crystal; space group; system; functional; remark; result
ZnInGaO4; R3m; Sb on In's site, ordered model, charge +2, no free-carrier scattering, 1e20 defects/cm³, averaged over directions; r²SCAN + T-matrix and Boltzmann transport; "this method missed its lab check on dopants that give free carriers; the defect's scattering is probably a little low; the real, disordered material conducts heat much less well; probably a little high, from the phonon mesh"; "reduction of the lattice thermal conductivity at 300 K 9.0 %; added thermal resistivity at 300 K 4.0 m K/kW"
amorphous SiO2 with 4.1 F per nm², with adsorbed PH3; -; coverage 0.69 per nm², intact; ωB97M-V//r²SCAN+rVV10; "not checked against measurements; one small patch, and a learned potential made the glass; the surface is metastable, as it has a lower form"; adsorption energy (negative if bound) -0.31 eV